DFT results

- otherwise clean InP(111)A (2×2), reaction C2H5* → H* + C2H4(g) (β-hydride elimination; the group's β H atom goes to a surface P atom that is bonded to its site) at two bonded surface atoms (In-C2H5 and bare P), 1.80 nm² surface cell: r2SCAN+rVV10 d(H–P) at the TS (bond formed) 1.53 Å, d(C–H) at the TS (bond cleaved) 1.69 Å, transition-state interatomic distance of the In–C bond broken in the reaction, smaller of two values 2.33 Å, TS bond length of the longer of the two In–C bonds that are cleaved 3.10 Å, lower bound on the TS imaginary frequency 677 cm^-1